| Formula | Space group | Case | Functional | Result |
|---|---|---|---|---|
| ZrSe2 | C2/m | - | HSE06 | density of states within about 0.4 eV of the Fermi energy 0.189 states/eV per atom |
| ClCr2ISe2 | Pmm2, no. 25 | - | r2SCAN+rVV10 | mh* (harmonic average over directions) 0.394 mₑ; largest single-site spin moment (m_max) 3.014 μB |
| Br12La3Pu | P-6, no. 174 | - | PBEsol | net magnetization 0.31 Bohr magnetons per atom |
| Y2Pt5Cu5 | Pmmm | neutral Y-on-Pt antisite (next to 4 Cu, 5 Pt and 3 Y), 24-atom cell | PBEsol | density of states within about 0.4 eV of the Fermi energy 0.421 states/eV per atom |